Crystal, Symmetry, Theory, Remark, Result, experiment
CsBrF₄, I4/mcm, DFT-PBE, -, magnetic moment 0.0 Bohr magnetons per atom, -
LiB₃O₅, C2, DFT-r2SCAN, -, crystal density 3.03 g/cm^3; energy above the convex hull of competing phases 75 meV/atom; E_coh 6.33 eV per atom, LiB3O5 (Pna21): density = 2.4 g/cm³ (single crystal)
potassium titanium telluride KTiTe₂, R3m, r2SCAN+rVV10, -, ΔEf -1.0 eV per atom, -
PtRuF6, R-3, r2SCAN+rVV10, -, ΔEf -1.6 eV per atom, -
rocksalt ZrN, -, r2SCAN+rVV10, -, crystal density 7.29 g/cm^3; E_coh 7.41 eV per atom; DOS(EF) 0.32 per eV per atom, "density = 7.32 g/cm³ (cubic, 293 K), cohesive energy = 7.48 eV per atom (NaCl type)"
DySI, R3̄m, DFT-PBE, 4f moments left out, magnetic moment 0.0 Bohr magnetons per atom, -
palladium indium arsenide Pd₅InAs, P4/mmm, DFT-r2SCAN, -, V/N 16 A^3/atom, -
Sr₂Ni₂GeN, Immm, DFT-PBEsol, the magnetic order is undecided, maximum local moment m_max 0.11 μB; volume magnetization μ0M 0.04 T; magnitude of the spin polarization at the Fermi level 2 %; min(E_non-FM) − EFM 2 meV per magnetic atom, -
Mn4Si, Cmcm, DFT-r2SCAN, -, V/N 12 A^3/atom, -
lead copper oxide PbCu₂O₄, I4₁/a, DFT-r2SCAN, -, crystal density 8.64 g/cm^3; energy above the convex hull of competing phases 3 meV/atom; E_coh 3.96 eV per atom, -
Ni2As, P4/nmm, DFT-r2SCAN, -, crystal density 8.61 g/cm^3; E_coh 4.27 eV per atom; DOS(EF) 0.902 per eV per atom, -
aluminum vanadium sulfide AlV₂S₄, I4₁md, DFT-r2SCAN, -, maximum local moment m_max 1.97 μB; volume magnetization μ0M 0.00 T; min(E_non-FM) − EFM -47 meV per magnetic atom, -